Calculated properties

| Crystal | Space group | System | Method | Remark | Result |
|---|---|---|---|---|---|
| a-InGaZnO (In:Ga:Zn = 1:3:6) | - | Zn atom (with a share of the trapped electrons; neighbours O at 1.99, 2.05 and 2.05 Å; nearest metal Zn at 2.51 Å; 4.37 Å from the defect) at interstitial H (charge -1; as a hydroxyl; nearest metals Zn at 2.5 Å, Ga at 2.5 Å, Zn at 2.5 Å, Ga at 2.7 Å and Zn at 3.0 Å) | HSE06 on r2SCAN geometries | such values missed their lab check; a learned potential made the glass; metals trap two of the electrons, and in HSE06 such forms are almost never as stable as charge +1; includes a lasting rearrangement of the glass | C_Q (e²qQ/h) of ⁶⁷Zn 7.4 MHz; electric field gradient asymmetry parameter 0.61 |
| (101)-oriented alpha-cristobalite SiO2 with 4.9 Q3 Si-OH surface sites per nm² | - | band of the Si-O stretch of OH bonded to Si (mixed with the motion of the slab's own bonds; the highest in wavenumber of 3 such; one mode per cell) at the reacting site after the step O-H* + Si(nPr)(OMe)3 → O-Si(OMe)3* + C3H8, 1.6 nm² per periodic cell | r2SCAN+rVV10 | such values missed their lab check in r2SCAN+rVV10; the product may have lower forms | vibrational frequency in the harmonic approximation 1007 1/cm; harmonic frequency with H replaced by D 975 1/cm |
| ZrB2 | P6/mmm | additional atom of copper, kick-out configuration on an B site | DFT (r2SCAN) | - | local magnetic moment on Cu 0 μ_B; relaxation volume 21.2 Å^3; shortest copper-boron distance 2.00 angstrom |
| AB thermal ALD cycle for Ni on Ni(111) with A = Ni(Me-amd)2 and B = H2O2 | - | doses: 10 Pa for 2 s then 100 Pa for 10 s, with 5 s purges, Me-amd: N,N'-dimethylacetamidinate | a mean-field microkinetic model on r2SCAN+rVV10//rev-vdW-DF2 (worse than guessing on published processes) | this model missed its lab check; the model has no sink for the precursor's carbon, so any that stays limits growth; no sign that the precursor is stable | ALD window upper limit (scan range 50–400 °C) 400 °C |